DFT results

We ran HSE06@PBE on a neutral Si-on-C antisite (site 2 of 5) in SnSi4C5 (space group P3m1) (40-atom cell) and found that its computed widest gap near the Fermi level is 1.124 eV and its computed gap between filled and empty levels is 1.124 eV.
We ran PBE on B<sub>2</sub>PSb (space group P3m1) and found that its computed widest gap near the Fermi level is 0.358 eV and its computed gap between filled and empty levels is 0.358 eV.
When Al<sub>4</sub>TeSe<sub>2</sub>S (space group P3m1) is calculated with PBE+D3, the computed widest gap near the Fermi level is 0.752 eV and the computed gap between filled and empty levels is 0.752 eV.
We ran LDA on chalcopyrite LiInTe2 (space group I-42d) and found that its computed widest gap near the Fermi level is 1.302 eV and its computed gap between filled and empty levels is 1.302 eV. When it is measured, the band gap is 1.46 eV (chalcopyrite).
When a neutral vacant S site (site 3 of 7) in ordered SnS<sub>1.75</sub>Se<sub>0.25</sub> (space group P1) (24-site supercell) is calculated with HSE06@PBE, the computed widest gap near the Fermi level is 1.152 eV and the computed gap between filled and empty levels is 1.152 eV.
When ordered In<sub>0.5</sub>Al<sub>0.5</sub>N (space group P3m1) is calculated with HSE06, the computed widest gap near the Fermi level is 1.313 eV and the computed gap between filled and empty levels is 1.313 eV. In the lab, In0.5Al0.5N (alloy, wurtzite, P63mc) shows an optical gap of 2.56 eV (film, sputtered on sapphire, degenerate n-type 10^20-10^21 cm-3, Burstein-Moss shifted).
When ordered Sn<sub>0.5</sub>Si<sub>0.5</sub>O<sub>2</sub> (space group P-42<sub>1</sub>m) is calculated with HSEsol, the computed widest gap near the Fermi level is 4.062 eV and the computed gap between filled and empty levels is 4.062 eV.
When ordered Al<sub>0.5</sub>In<sub>1.5</sub>S<sub>3</sub> (space group R3) is calculated with r2SCAN, the computed widest gap near the Fermi level is 1.503 eV and the computed gap between filled and empty levels is 1.503 eV.
When a neutral vacant Zr site in tetragonal zirconia (24-site supercell) is calculated with HSE03, the computed widest gap near the Fermi level is 3.201 eV, the computed gap between filled and empty levels is 1.569 eV and the largest spin moment on one atom is 0.749 μB. Measurements on undoped ZrO2 (tetragonal, P42/nmc) find a band gap of 5.8 eV.
We ran HSE06@PBE on a neutral vacant S site (site 3 of 3) in Cd<sub>3</sub>ZnS<sub>3</sub>Se (space group P3m1) (32-site supercell) and found that its computed widest gap near the Fermi level is 1.743 eV and its computed gap between filled and empty levels is 1.743 eV.
We ran HSE06@PBE on a 2D sheet of ordered GaTe<sub>0.5</sub>Se<sub>0.5</sub> and found that its computed widest gap near the Fermi level is 1.945 eV and its computed gap between filled and empty levels is 1.945 eV.
When a Si substitutional on Ga (site 1 of 4) in Ga<sub>4</sub>TeSe<sub>2</sub>S (space group P3m1) (1 out of 16) is calculated with LDA, the computed widest gap near the Fermi level is 0.370 eV and the computed gap between filled and empty levels is 0.000 eV.